Relaxed structures from a DFT study of N on O's site next to interstitial H in LaAlO3 (R-3c)

They can include metastable forms and reference structures, such as a clean host or a free molecule. Learned potentials proposed many of the starting structures, and made any amorphous part.

A periodic cell (Al32HLa32NO95), relaxed in HSE06:
161
Lattice="0 0 -13.0697 0 -12.3752 4.3566 -10.7172 6.1876 4.3566" pbc="T T T"
O -1.407 -0.635 -11.973
O -2.92 0.031 -9.878
O -0.204 -4.62 -9.831
O -1.271 -2.127 -9.75
Al -2.719 1.542 -8.758
O -1.401 -8.661 -7.673
O -4.091 -4.036 -7.656
N -1.414 0.554 -7.69
O -9.437 5.249 -7.669
O -4.093 -8.363 -7.619
O -2.485 -6.2 -7.609
La 0.001 -6.191 -7.634
O -6.771 -3.731 -7.615
O -1.409 -3.73 -7.61
O -5.177 -1.566 -7.605
La -2.694 -1.56 -7.609
O -6.799 0.598 -7.639
O -9.464 0.921 -7.62
O -4.15 0.928 -7.647
La -10.713 3.103 -7.62
O -7.845 3.08 -7.607
La -5.362 3.094 -7.63
Al -0.002 -9.28 -6.551
Al -2.68 -4.646 -6.536
Al -5.369 -0.001 -6.544
Al -8.039 4.641 -6.538
O -1.293 -10.172 -5.503
O -5.566 -7.716 -5.474
O -0.178 -7.72 -5.464
O -3.948 -5.562 -5.462
O -8.239 -3.076 -5.479
O -2.877 -3.089 -5.463
O -6.619 -0.92 -5.451
La -8.041 1.55 -5.451
O -5.542 1.556 -5.459
O -9.306 3.723 -5.466
La -0.001 -12.35 -5.438
O -3.958 -9.862 -5.419
La -2.674 -7.738 -5.448
O -1.271 -5.255 -5.415
O -6.629 -5.239 -5.407
La -5.362 -3.098 -5.447
O -1.228 -0.963 -5.413
O -9.303 -0.597 -5.416
O -3.934 -0.608 -5.431
La -2.751 1.548 -5.368
Al -5.356 -6.192 -4.36
Al -8.037 -1.55 -4.362
Al -2.673 -1.561 -4.352
Al -10.712 3.094 -4.354
Al -5.369 3.098 -4.353
O -4.079 -7.142 -3.31
O -6.762 -6.821 -3.253
O -1.394 -6.831 -3.258
O -10.518 -4.653 -3.258
La -2.674 -4.653 -3.265
La -8.036 -4.65 -3.273
O -6.772 -2.502 -3.306
O -1.43 -2.504 -3.272
O -9.446 -2.18 -3.261
O -4.1 -2.177 -3.264
La -5.364 -0.013 -3.262
O -2.495 -0.011 -3.253
La 0 -0.005 -3.274
O -9.442 2.124 -3.318
O -4.097 2.152 -3.292
O -6.77 2.458 -3.258
O -2.464 -9.31 -3.244
O -5.153 -4.663 -3.245
O -7.835 -0.026 -3.243
O -10.469 4.583 -3.219
H -1.308 -10.967 -2.817
Al -2.669 -7.749 -2.182
Al -5.357 -3.099 -2.183
Al -0.002 -3.095 -2.176
Al -8.038 1.545 -2.184
Al -2.681 1.546 -2.167
Al -10.681 6.135 -2.164
O -0.221 -10.82 -1.118
O -3.951 -8.648 -1.097
O -6.629 -8.344 -1.058
O -8.229 -6.174 -1.112
La -5.356 -6.189 -1.094
O -2.876 -6.17 -1.122
La -0.004 -6.18 -1.079
O -6.624 -4.011 -1.106
O -1.26 -4.014 -1.09
O -9.313 -3.703 -1.058
O -3.944 -3.692 -1.056
La -8.03 -1.541 -1.108
O -5.562 -1.532 -1.123
La -2.678 -1.548 -1.088
O -0.191 -1.533 -1.11
O -9.305 0.637 -1.106
O -3.948 0.629 -1.104
O -6.627 0.94 -1.059
La -10.714 3.08 -1.088
O -8.231 3.109 -1.117
La -5.361 3.094 -1.087
O -1.27 -8.325 -1.046
Al -0.01 -9.288 -0.016
Al -8.029 -4.645 -0.001
Al -2.676 -4.642 0
Al -10.714 0.013 -0.008
Al -5.355 -0.003 -0.002
Al -8.034 4.638 0.001
O -4.092 -0.966 1.032
O -9.428 -0.917 1.049
O -1.421 -9.914 1.1
La -8.02 -7.736 1.086
O -5.166 -7.75 1.109
La -2.676 -7.728 1.091
O -6.752 -5.576 1.052
O -1.414 -5.594 1.052
O -9.414 -5.273 1.119
O -4.085 -5.275 1.096
O -7.848 -3.095 1.094
La -5.353 -3.1 1.084
O -2.476 -3.113 1.12
La -10.641 -3.015 1.055
O -6.764 -0.629 1.101
O -10.526 1.534 1.107
La -8.037 1.543 1.088
O -5.158 1.53 1.109
O -6.772 3.688 1.053
O -9.455 4.007 1.096
Al -5.353 -6.187 2.177
Al -0.002 -6.186 2.174
Al -8.024 -1.539 2.178
Al -2.683 -1.543 2.176
Al -5.362 3.095 2.174
O -2.876 -9.267 3.246
O -1.265 -7.101 3.248
O -5.549 -4.627 3.245
O -9.313 -2.461 3.234
O -8.231 0.011 3.249
O -1.27 -11.435 3.296
La -0.003 -9.28 3.258
O -6.618 -7.104 3.257
O -9.286 -6.784 3.313
O -3.942 -6.79 3.293
La -8.038 -4.638 3.26
La -2.682 -4.634 3.268
O -3.95 -2.461 3.255
O -6.632 -2.16 3.295
La -5.372 -0.001 3.264
O -6.626 2.174 3.257
O -9.303 2.488 3.293
La -8.045 4.643 3.265
Al -2.678 -7.731 4.351
Al -5.361 -3.097 4.354
Al -8.043 1.547 4.357
La -2.673 -10.827 5.439
La -5.354 -6.189 5.444
O -9.449 -4.043 5.396
La -8.039 -1.555 5.444
O -7.834 -6.21 5.473
O -10.515 -1.568 5.465
Al -8.039 -4.644 6.529
O -9.307 -5.552 7.604
Al -10.715 -6.188 8.71

A periodic cell (Al32HLa32NO95, charge -2), relaxed in HSE06:
161
Lattice="0 0 -13.0697 0 -12.3752 4.3566 -10.7172 6.1876 4.3566" pbc="T T T"
La -0.014 -3.048 -11.974
O -1.14 -0.75 -11.686
Al -2.668 -1.551 -10.862
La -0.001 -9.253 -9.806
O -0.216 -4.649 -9.785
O -2.877 -0.019 -9.75
La -0.003 -0.001 -9.768
La -8.045 4.642 -9.797
O -1.383 -2.259 -9.647
Al -0.006 -3.108 -8.698
Al -8.048 1.548 -8.699
Al -2.677 1.542 -8.705
O -1.354 -8.63 -7.698
O -4.035 -4.014 -7.693
O -6.721 0.626 -7.697
O -1.354 0.639 -7.676
O -9.318 5.283 -7.737
O -4.047 -8.366 -7.552
O -2.462 -6.191 -7.62
O -6.727 -3.72 -7.552
O -5.144 -1.55 -7.616
La -2.677 -1.555 -7.618
La -8.028 -1.541 -7.623
O -7.809 3.082 -7.605
La -5.35 3.089 -7.62
O -1.328 -3.76 -7.509
O -9.393 0.921 -7.529
O -4.039 0.917 -7.539
Al -0.003 -9.288 -6.536
Al -2.674 -4.65 -6.53
Al -10.716 0.016 -6.531
Al -5.36 0.002 -6.526
Al -8.034 4.636 -6.53
O -1.324 -10.19 -5.508
La -2.684 -7.755 -5.456
O -3.994 -5.561 -5.521
O -8.259 -3.089 -5.466
O -2.881 -3.094 -5.467
O -6.684 -0.911 -5.52
O -1.321 -0.907 -5.507
O -5.588 1.56 -5.461
O -9.391 3.734 -5.535
O -4.018 -9.928 -5.355
O -5.57 -7.74 -5.442
O -0.233 -7.739 -5.44
O -6.66 -5.277 -5.383
O -1.333 -5.284 -5.352
La -5.365 -3.094 -5.435
La -0.018 -3.097 -5.429
O -9.354 -0.625 -5.365
O -3.997 -0.627 -5.376
La -8.043 1.546 -5.441
La -2.69 1.549 -5.433
Al -5.353 -6.193 -4.356
Al -0.003 -6.19 -4.353
Al -8.039 -1.555 -4.356
Al -2.685 -1.549 -4.37
Al -5.361 3.089 -4.355
O -6.744 -2.508 -3.385
O -9.378 2.183 -3.354
O -4.032 2.203 -3.37
O -2.461 -9.28 -3.271
O -4.023 -7.098 -3.348
La -8.047 -4.665 -3.278
O -5.151 -4.656 -3.281
La -2.69 -4.651 -3.271
O -10.507 -4.647 -3.272
O -1.37 -2.461 -3.344
O -4.057 -2.242 -3.278
La -10.708 -0.009 -3.258
O -7.819 -0.01 -3.252
O -2.495 -0.001 -3.257
O -10.5 4.637 -3.252
O -6.687 -6.837 -3.175
O -1.364 -6.812 -3.193
O -9.403 -2.189 -3.199
La -5.348 -0.027 -3.204
O -6.713 2.458 -3.174
Al -2.673 -7.737 -2.183
Al -5.398 -3.101 -2.179
Al -0.018 -3.077 -2.163
Al -8.048 1.552 -2.167
O -4.005 -8.645 -1.178
O -6.714 -4.067 -1.197
O -1.341 -4.007 -1.166
O -9.387 0.648 -1.168
O -4.076 0.775 -1.195
O -0.216 -10.824 -1.091
O -8.26 -6.213 -1.068
La -5.363 -6.18 -1.086
O -2.879 -6.216 -1.07
La -0.019 -6.176 -1.089
N -5.556 -1.555 -1.086
La -2.82 -1.633 -1.149
La -7.983 -1.548 -1.086
O -0.242 -1.529 -1.071
O -8.287 3.111 -1.088
La -5.352 3.073 -1.084
O -6.697 -8.38 -0.994
O -1.297 -8.356 -1.048
O -4.03 -3.847 -1.034
O -9.372 -3.748 -1.013
O -6.735 0.955 -0.972
H -2.401 -0.067 -0.052
Al -0.006 -9.277 -0.012
Al -2.686 -4.658 0.008
Al -8.04 -4.647 -0.002
Al -5.373 -0.007 -0.002
Al -0.008 -0.003 0.003
O -6.717 -5.55 1.02
O -1.354 -5.535 1.019
La -5.348 -3.045 1.046
O -9.415 -0.909 1.03
O -6.728 3.738 1.017
La -0.012 -12.359 1.129
O -1.407 -9.875 1.085
La -8.027 -7.735 1.102
O -5.144 -7.728 1.084
La -2.678 -7.734 1.088
La -10.706 -3.091 1.082
O -7.819 -3.082 1.076
O -2.497 -3.085 1.086
O -4.085 -0.88 1.142
La -2.689 1.507 1.067
O -10.505 1.558 1.099
La -8.031 1.552 1.097
O -5.179 1.561 1.101
O -9.385 -5.268 1.185
O -4.029 -5.282 1.185
O -6.756 -0.59 1.209
O -9.408 4.025 1.182
Al -2.67 -10.805 2.169
Al -10.715 -6.183 2.197
Al -5.36 -6.183 2.183
Al -8.047 -1.538 2.185
Al -5.367 3.09 2.18
O -1.126 -11.315 3.181
O -2.876 -9.245 3.241
O -6.687 -7.106 3.184
O -1.323 -7.079 3.189
O -9.348 -2.472 3.196
O -4.008 -2.475 3.213
O -6.698 2.185 3.2
O -9.359 -6.811 3.349
O -5.587 -4.658 3.295
La -8.042 -4.64 3.269
La -2.689 -4.631 3.269
O -6.685 -2.176 3.347
O -8.287 0.001 3.293
La -5.354 -0.004 3.256
O -4.007 -6.821 3.352
O -9.378 2.474 3.365
Al -8.047 -7.726 4.359
Al -2.676 -7.732 4.355
Al -5.362 -3.097 4.356
O -7.812 -6.175 5.431
La -5.351 -6.19 5.443
O -9.419 -4.011 5.381
O -10.501 -1.534 5.438
Al -8.036 -4.642 6.534
O -9.297 -5.583 7.563

A periodic cell (Al32HLa32NO95), relaxed in DD-r2SCAN (22.6% exact exchange):
161
Lattice="0 0 -13.0462 0 -12.3347 4.3487 -10.6821 6.1673 4.3487" pbc="T T T"
O -1.384 -0.668 -11.954
O -2.872 0.033 -9.861
La -2.67 -4.619 -9.783
O -0.164 -4.601 -9.817
O -1.282 -2.149 -9.733
Al -2.709 1.539 -8.742
O -1.377 -8.604 -7.66
N -1.392 0.577 -7.678
O -9.389 5.26 -7.654
O -4.06 -8.372 -7.608
La -5.337 -6.168 -7.611
O -2.513 -6.183 -7.589
O -4.061 -3.996 -7.642
O -6.731 -3.753 -7.605
O -1.387 -3.753 -7.601
O -5.194 -1.564 -7.586
La -2.683 -1.55 -7.596
O -6.757 0.625 -7.628
O -4.117 0.891 -7.634
La -10.678 3.092 -7.606
O -7.855 3.067 -7.588
La -5.343 3.083 -7.615
Al -0.001 -9.248 -6.538
Al -2.67 -4.629 -6.524
Al -5.351 -0.001 -6.531
O -1.305 -10.101 -5.487
O -5.507 -7.687 -5.468
O -0.139 -7.69 -5.459
O -8.173 -3.062 -5.472
O -2.829 -3.074 -5.457
O -5.487 1.555 -5.452
O -9.291 3.749 -5.45
O -3.962 -9.86 -5.409
La -2.664 -7.713 -5.438
O -3.951 -5.506 -5.446
O -1.282 -5.264 -5.405
O -6.623 -5.25 -5.397
La -5.343 -3.087 -5.437
O -6.614 -0.88 -5.438
O -1.242 -0.921 -5.399
O -9.29 -0.624 -5.405
O -3.938 -0.632 -5.418
La -8.014 1.544 -5.44
La -2.741 1.543 -5.357
Al -5.337 -6.171 -4.351
Al -8.01 -1.545 -4.354
Al -2.663 -1.555 -4.343
Al -10.676 3.084 -4.346
Al -5.351 3.089 -4.344
O -4.05 -7.088 -3.302
O -6.723 -6.834 -3.252
O -1.372 -6.843 -3.256
La -8.009 -4.632 -3.267
La -2.666 -4.635 -3.259
O -6.73 -2.463 -3.301
O -1.405 -2.466 -3.269
O -9.396 -2.209 -3.258
O -4.067 -2.206 -3.261
La -10.681 -0.002 -3.27
La -5.347 -0.012 -3.256
La 0.001 -0.004 -3.267
O -9.393 2.147 -3.31
O -4.066 2.174 -3.285
O -6.73 2.416 -3.255
O -2.497 -9.281 -3.234
O -10.52 -4.641 -3.245
O -5.174 -4.649 -3.234
O -7.845 -0.028 -3.233
O -2.523 -0.014 -3.24
O -10.472 4.566 -3.209
H -1.307 -10.917 -2.804
Al -8.011 -7.708 -2.177
Al -2.66 -7.723 -2.178
Al -5.338 -3.088 -2.178
Al -0.001 -3.085 -2.171
Al -8.01 1.541 -2.179
Al -2.671 1.542 -2.162
Al -10.645 6.117 -2.159
O -0.176 -10.781 -1.12
O -3.953 -8.587 -1.09
O -6.622 -8.344 -1.056
La -5.336 -6.168 -1.091
La -0.002 -6.16 -1.078
La -10.678 -6.145 -1.081
O -8.162 -6.149 -1.115
O -2.827 -6.148 -1.123
O -6.62 -3.96 -1.1
O -1.273 -3.964 -1.084
O -9.299 -3.719 -1.053
O -3.947 -3.71 -1.053
La -8 -1.536 -1.104
O -5.504 -1.523 -1.124
La -2.667 -1.543 -1.086
O -0.153 -1.524 -1.112
O -9.29 0.67 -1.099
O -3.951 0.664 -1.096
O -6.621 0.909 -1.056
La -10.679 3.073 -1.085
O -8.166 3.102 -1.118
La -5.342 3.085 -1.086
O -1.281 -8.328 -1.046
Al -0.008 -9.258 -0.015
Al -8.001 -4.63 -0.001
Al -2.666 -4.626 0.001
Al -10.677 0.014 -0.007
Al -5.337 -0.002 -0.001
O -6.71 -5.528 1.048
O -9.382 -0.888 1.047
O -4.061 -0.932 1.032
O -1.398 -9.917 1.094
La -7.997 -7.709 1.084
O -5.184 -7.727 1.112
La -2.666 -7.701 1.089
O -1.39 -5.545 1.05
O -9.36 -5.296 1.114
O -4.052 -5.293 1.092
O -7.858 -3.089 1.099
La -5.335 -3.088 1.084
O -2.505 -3.105 1.121
La -10.605 -3.003 1.054
O -6.724 -0.663 1.094
O -10.527 1.526 1.111
La -8.009 1.541 1.087
O -5.179 1.522 1.112
O -6.73 3.707 1.05
O -9.404 3.958 1.092
Al -5.335 -6.166 2.173
Al -0.001 -6.165 2.17
Al -7.997 -1.534 2.175
Al -2.673 -1.537 2.172
Al -5.343 3.086 2.171
O -2.826 -9.232 3.236
O -1.279 -7.04 3.246
O -5.493 -4.608 3.235
O -9.296 -2.416 3.235
O -8.166 0.016 3.238
O -1.281 -11.426 3.292
La 0 -9.249 3.253
O -6.614 -7.044 3.254
O -9.272 -6.792 3.309
O -3.946 -6.797 3.289
La -8.01 -4.625 3.256
O -3.953 -2.417 3.253
O -6.625 -2.179 3.29
La -5.351 -0.001 3.259
O -6.622 2.204 3.255
O -9.29 2.452 3.29
La -8.015 4.627 3.26
Al -2.668 -7.705 4.344
Al -5.342 -3.086 4.347
Al -8.015 1.542 4.35
Al -8.006 -7.711 4.35
La -2.665 -10.791 5.43
O -9.401 -4 5.388
La -8.013 -1.548 5.434
O -9.413 0.881 5.437
O -7.845 -6.191 5.468
O -10.519 -1.565 5.46
Al -8.011 -4.628 6.518
O -9.293 -5.498 7.596
Al -10.679 -6.167 8.695

A periodic cell (Al32HLa32NO95, charge -2), relaxed in DD-r2SCAN (22.6% exact exchange):
161
Lattice="0 0 -13.0462 0 -12.3347 4.3487 -10.6821 6.1673 4.3487" pbc="T T T"
La -0.013 -3.049 -11.954
O -1.147 -0.768 -11.702
Al -2.662 -1.546 -10.845
O -0.171 -4.633 -9.773
La -0.001 -0.004 -9.765
La -8.017 4.627 -9.78
O -1.375 -2.272 -9.652
O -2.824 -0.019 -9.737
Al -0.004 -3.098 -8.687
Al -8.02 1.542 -8.686
Al -2.667 1.535 -8.691
O -1.338 -8.573 -7.676
O -4.016 -3.974 -7.665
O -6.69 0.655 -7.672
O -1.339 0.666 -7.657
O -9.284 5.296 -7.707
O -4.023 -8.371 -7.553
O -2.497 -6.173 -7.607
O -6.696 -3.741 -7.554
La -8.005 -1.537 -7.61
O -5.17 -1.547 -7.602
La -2.67 -1.549 -7.608
O -7.828 3.073 -7.594
La -5.336 3.077 -7.608
O -1.319 -3.779 -7.516
O -9.353 0.883 -7.531
O -4.016 0.879 -7.539
Al -2.665 -4.635 -6.52
Al -10.68 0.012 -6.52
Al -5.342 0.001 -6.515
Al -8.007 4.62 -6.52
O -1.324 -10.127 -5.487
O -3.987 -5.511 -5.499
O -8.191 -3.079 -5.46
O -2.826 -3.083 -5.458
O -6.671 -0.876 -5.501
O -1.325 -0.871 -5.487
O -5.524 1.555 -5.454
O -9.364 3.751 -5.512
O -4.01 -9.925 -5.359
O -5.509 -7.714 -5.436
La -2.671 -7.727 -5.445
O -0.191 -7.713 -5.435
O -6.645 -5.289 -5.385
O -1.336 -5.298 -5.358
La -5.342 -3.084 -5.428
La -0.013 -3.086 -5.424
O -9.331 -0.653 -5.368
O -3.992 -0.658 -5.378
La -8.011 1.538 -5.431
La -2.677 1.543 -5.426
Al -8.012 -1.551 -4.351
Al -2.674 -1.544 -4.362
Al -5.334 -6.173 -4.35
Al -0.003 -6.171 -4.348
Al -5.342 3.079 -4.349
O -6.709 -2.471 -3.373
O -4.005 2.23 -3.358
O -2.496 -9.253 -3.265
O -4.001 -7.046 -3.333
O -10.507 -4.633 -3.264
La -8.017 -4.645 -3.271
O -5.174 -4.643 -3.273
La -2.681 -4.634 -3.265
O -1.351 -2.421 -3.329
O -4.028 -2.265 -3.279
La -10.674 -0.011 -3.254
O -2.526 -0.001 -3.252
O -9.34 2.205 -3.337
O -6.658 -6.847 -3.185
O -1.35 -6.825 -3.203
O -9.361 -2.214 -3.206
O -7.835 -0.011 -3.247
La -5.333 -0.028 -3.2
O -6.681 2.417 -3.185
O -10.507 4.619 -3.247
Al -2.664 -7.712 -2.181
Al -10.68 -3.09 -2.176
Al -5.373 -3.09 -2.176
Al -0.013 -3.07 -2.162
Al -8.021 1.546 -2.165
O -4.001 -8.583 -1.167
O -6.695 -4.025 -1.183
O -1.338 -3.964 -1.15
O -9.365 0.677 -1.156
O -4.08 0.805 -1.19
O -0.171 -10.788 -1.093
O -1.304 -8.361 -1.055
O -8.191 -6.192 -1.07
La -5.341 -6.162 -1.086
O -2.825 -6.192 -1.074
La -0.013 -6.159 -1.088
La -2.792 -1.619 -1.138
La -7.952 -1.542 -1.085
N -5.507 -1.548 -1.087
O -0.185 -1.526 -1.074
O -8.216 3.103 -1.092
La -5.334 3.065 -1.084
O -6.681 -8.383 -1.007
O -4.016 -3.853 -1.044
O -9.346 -3.764 -1.022
O -6.723 0.925 -0.982
Al -0.004 -9.248 -0.013
Al -8.012 -4.633 -0.004
Al -2.675 -4.642 0.006
H -2.459 -0.052 -0.04
Al -5.357 -0.005 -0.002
Al 0.001 -0.002 0.001
O -6.686 -5.504 1.027
O -1.34 -5.489 1.027
La -5.334 -3.037 1.044
O -9.378 -0.878 1.038
O -6.696 3.756 1.024
La -0.013 -12.322 1.12
O -1.387 -9.879 1.076
La -8.004 -7.71 1.096
O -5.17 -7.705 1.082
La -2.671 -7.712 1.084
La -10.674 -3.083 1.078
O -7.835 -3.075 1.075
O -2.527 -3.079 1.087
O -10.514 1.549 1.096
La -8.008 1.545 1.092
La -2.682 1.515 1.071
O -5.205 1.554 1.099
O -9.346 -5.285 1.167
O -4.008 -5.299 1.166
O -4.083 -0.863 1.161
O -6.732 -0.616 1.192
O -9.365 3.976 1.164
Al -2.663 -10.771 2.165
Al -10.68 -6.163 2.188
Al -5.342 -6.163 2.177
Al -8.02 -1.534 2.18
Al -5.349 3.079 2.174
O -1.14 -11.318 3.176
O -2.823 -9.215 3.232
O -6.674 -7.047 3.19
O -1.325 -7.028 3.195
O -9.326 -2.432 3.201
O -3.993 -2.44 3.227
La -5.334 -0.005 3.249
O -6.682 2.209 3.206
La 0 -9.235 3.256
O -9.337 -6.82 3.33
O -4 -6.83 3.332
La -8.01 -4.625 3.26
O -5.523 -4.641 3.284
La -2.677 -4.618 3.263
O -6.668 -2.201 3.326
O -8.216 0 3.285
O -9.351 2.432 3.343
Al -8.019 -7.702 4.349
Al -2.666 -7.708 4.344
Al -5.343 -3.088 4.347
O -7.829 -6.159 5.424
La -5.337 -6.171 5.432
O -9.377 -3.971 5.379
O -10.508 -1.532 5.428
Al -8.008 -4.627 6.521
O -9.274 -5.53 7.562

A periodic cell (Al32HLa32NO95), relaxed in r2SCAN:
161
Lattice="0 0 -13.1111 0 -12.3986 4.3704 -10.7375 6.1993 4.3704" pbc="T T T"
O -1.399 -0.659 -12.014
O -0.179 -4.625 -9.865
O -2.9 0.033 -9.911
La -2.685 -4.642 -9.832
O -1.282 -2.149 -9.781
Al -2.723 1.546 -8.786
O -1.392 -8.659 -7.697
O -4.088 -4.026 -7.679
O -6.8 0.618 -7.664
N -1.406 0.571 -7.715
O -4.145 0.907 -7.673
La -5.37 3.099 -7.653
O -9.444 5.278 -7.691
O -4.088 -8.402 -7.646
La -5.364 -6.2 -7.649
O -2.513 -6.214 -7.629
O -6.773 -3.76 -7.643
O -1.4 -3.76 -7.638
O -5.209 -1.571 -7.625
La -2.697 -1.56 -7.633
La -10.733 3.109 -7.644
O -7.883 3.084 -7.627
Al -0.001 -9.297 -6.571
Al -2.684 -4.653 -6.556
Al -5.379 -0.001 -6.564
O -1.305 -10.166 -5.516
La -2.678 -7.753 -5.465
O -5.549 -7.727 -5.495
O -0.153 -7.731 -5.485
O -3.964 -5.547 -5.474
O -8.228 -3.079 -5.498
La -5.371 -3.103 -5.464
O -2.857 -3.091 -5.483
O -6.641 -0.897 -5.465
La -8.055 1.553 -5.467
O -5.528 1.562 -5.479
O -9.333 3.755 -5.478
O -3.976 -9.9 -5.437
O -6.651 -5.266 -5.424
O -1.282 -5.281 -5.432
O -1.241 -0.94 -5.427
O -9.331 -0.616 -5.432
O -3.951 -0.625 -5.446
La -2.755 1.551 -5.383
Al -5.365 -6.203 -4.373
Al -8.051 -1.553 -4.376
Al -2.677 -1.563 -4.365
Al -10.731 3.1 -4.367
Al -5.378 3.105 -4.366
O -2.497 -9.328 -3.252
O -4.077 -7.136 -3.319
O -6.764 -6.857 -3.267
O -1.386 -6.866 -3.272
O -10.562 -4.664 -3.263
La -8.05 -4.657 -3.283
O -5.187 -4.673 -3.251
La -2.68 -4.66 -3.275
O -6.772 -2.487 -3.317
O -1.42 -2.49 -3.283
O -9.451 -2.207 -3.274
O -4.095 -2.204 -3.277
La -10.736 -0.002 -3.286
La -5.375 -0.012 -3.272
O -2.523 -0.014 -3.258
O -9.448 2.146 -3.327
O -4.094 2.175 -3.301
O -6.772 2.44 -3.271
O -7.873 -0.028 -3.249
O -10.513 4.59 -3.226
H -1.314 -10.977 -2.821
Al -2.673 -7.763 -2.189
Al -8.052 -7.748 -2.188
Al -5.366 -3.104 -2.189
Al -0.001 -3.101 -2.182
Al -8.052 1.549 -2.19
Al -2.685 1.55 -2.173
Al -10.7 6.148 -2.17
O -0.19 -10.838 -1.124
O -3.967 -8.642 -1.096
O -6.65 -8.377 -1.062
O -1.281 -8.36 -1.051
La -10.735 -6.176 -1.086
O -8.217 -6.182 -1.119
La -5.364 -6.2 -1.097
O -2.855 -6.18 -1.128
La -0.003 -6.192 -1.083
O -6.647 -3.993 -1.106
O -1.273 -3.997 -1.09
O -9.34 -3.728 -1.06
O -3.96 -3.717 -1.059
La -2.681 -1.551 -1.091
La -8.042 -1.544 -1.11
O -5.546 -1.531 -1.129
O -0.166 -1.533 -1.117
O -9.331 0.662 -1.104
O -3.965 0.655 -1.102
O -6.649 0.925 -1.062
La -10.734 3.089 -1.09
O -8.221 3.118 -1.123
La -5.37 3.101 -1.091
Al -0.008 -9.306 -0.015
Al -8.042 -4.654 -0.001
Al -2.68 -4.65 0.001
Al -10.733 0.014 -0.007
Al -5.365 -0.002 -0.001
Al -8.048 4.648 0.001
O -4.088 -0.948 1.036
O -1.412 -9.956 1.101
O -5.199 -7.766 1.116
La -8.038 -7.749 1.09
La -2.68 -7.742 1.094
O -6.752 -5.568 1.055
O -1.405 -5.585 1.056
O -9.417 -5.31 1.12
O -4.081 -5.308 1.097
O -7.886 -3.104 1.103
La -5.363 -3.105 1.089
O -2.504 -3.121 1.127
La -10.66 -3.019 1.059
O -9.437 -0.902 1.053
O -6.766 -0.654 1.101
O -10.569 1.535 1.115
La -8.051 1.548 1.092
O -5.192 1.53 1.116
O -6.773 3.715 1.056
O -9.461 3.991 1.097
La -10.736 6.195 1.087
Al -5.362 -6.198 2.184
Al -0.001 -6.197 2.181
Al -8.038 -1.542 2.186
Al -2.686 -1.545 2.183
Al -5.371 3.102 2.182
O -1.281 -11.475 3.307
O -2.854 -9.281 3.254
La -0.001 -9.297 3.269
O -6.641 -7.093 3.271
O -1.278 -7.09 3.262
O -9.313 -6.816 3.325
O -3.959 -6.821 3.304
La -8.051 -4.648 3.272
O -5.534 -4.633 3.252
O -9.338 -2.441 3.25
O -3.967 -2.442 3.269
O -6.653 -2.181 3.306
O -8.221 0.015 3.256
La -5.379 -0.001 3.275
O -6.649 2.203 3.272
O -9.331 2.475 3.305
La -8.057 4.652 3.276
Al -2.682 -7.745 4.366
Al -5.37 -3.102 4.369
Al -8.057 1.55 4.371
O -9.456 -4.031 5.415
La -2.678 -10.847 5.457
O -7.873 -6.223 5.494
O -10.559 -1.573 5.486
La -8.054 -1.556 5.462
O -9.469 0.899 5.464
Al -8.053 -4.652 6.55
O -9.334 -5.539 7.633
Al -10.734 -6.199 8.738
